Calculated properties

When the reaction O-H* + ZrCl4 → O-ZrCl3* + HCl at a full inhibitor layer of (dimethylamino)trimethylsilane (bound by SiMe3(NMe2) + H* → SiC3H9* + C2H7N; 2.8 per nm²), less one molecule per cell, on amorphous SiO2 surface with an OH density of 4.1 nm⁻² (1.45 nm² surface unit cell) is calculated with r2SCAN+rVV10 (remark: not checked against measurements; one patch of a glass that a learned potential made; the slab has a lower form), the apparent activation energy relative to the separated reactants is -0.24 eV, the ΔE‡ (from the adsorbed state) is 0.69 eV, the change in transition-state energy on inhibition, inhibited minus uninhibited, most favourable site on each surface is 0.46 eV, the energy change of reaction from isolated reactants to adsorbed products is -0.54 eV and the reaction energy to the fully separated products, referenced to the separated reactants is -0.02 eV.

We ran rev-vdW-DF2//r2SCAN+rVV10 on the reaction HfCl4 → HfCl3* + Cl* at a full inhibitor layer of acetic acid (bound by AcOH → C2H3O2* + ½ H2; 6.7 per nm²) on clean (111) facet of Cu (1.48 nm² surface unit cell) (remark: not checked against measurements; from a constrained structure, not a true saddle; the inhibitors move aside, over an unknown barrier; the top may be a constrained point on the way into the layer) and found that its apparent activation energy relative to the separated reactants is -0.39 eV and its change in transition-state energy on inhibition, inhibited minus uninhibited, most favourable site on each surface is 0.25 eV.